Simulation summary

PBEsol gives a gallium substitutional on tin (Ga_Sn) (site 1 of 2) in Sn₃N₄ (space group P31c) (1 in 12) a lattice constant a of 9.082 angstrom, a c-axis lattice parameter of 6.532 angstrom, an average distance from the dopant site to its 4 nearest neighbors of 1.931 angstrom and a lattice volume change on a per-atom basis of -1.506 %. r2SCAN gives In₇AlN₈ (space group Cm) a lattice constant a of 11.27 angstrom, a cell parameter along the b axis of 6.975 angstrom and a c-axis lattice parameter of 8.253 angstrom. PBEsol predicts that a zinc substitutional on nickel (Zn_Ni) in CaNi₂Si (space group P6₃/mmc) (1 in 16) has a lattice constant a of 3.965 angstrom, a c-axis lattice parameter of 9.749 angstrom, an average distance from the dopant site to its 6 nearest neighbors of 2.452 angstrom and a lattice volume change on a per-atom basis of 0.944 %. LDA gives ZrPtSi₂ (space group Pmn2₁) a lattice constant a of 4.050 angstrom, a cell parameter along the b axis of 5.725 angstrom, a c-axis lattice parameter of 5.272 angstrom, a ρ of 9.305 g/cc, an average nearest-neighbour interatomic distance of 2.562 angstrom and a minimum atomic pair distance r_min of 2.498 angstrom. PBEsol predicts that CoPdSi2 (space group P21) has a lattice constant a of 4.591 angstrom, a cell parameter along the b axis of 4.612 angstrom, a c-axis lattice parameter of 4.604 angstrom, a ρ of 7.551 g/cc, an average nearest-neighbour interatomic distance of 2.379 angstrom and an angle between the a and c axes of the conventional cell of 91.81 deg. r2SCAN+D3(BJ) predicts that HfSSe (space group P-3m1) has a lattice constant a of 3.686 angstrom and a c-axis lattice parameter of 12.06 angstrom. Measurements on HfSSe (P-3m1) find a = 3.694 Å (CdI2 type). PBEsol gives a substitutional aluminum impurity (Al_Cd) in hcp Cd (1 in 36) a lattice constant a of 2.908 angstrom, a c-axis lattice parameter of 5.737 angstrom, an average distance from the dopant site to its 12 nearest neighbors of 3.090 angstrom and a lattice volume change on a per-atom basis of -0.009 %. PBEsol predicts that Ga₂AlBP₄ (space group Cm) has a lattice constant a of 12.20 angstrom, a cell parameter along the b axis of 3.665 angstrom, a c-axis lattice parameter of 6.455 angstrom, a ρ of 3.511 g/cc, an average nearest-neighbour interatomic distance of 2.166 angstrom and an angle between the a and c axes of the conventional cell of 99.42 deg.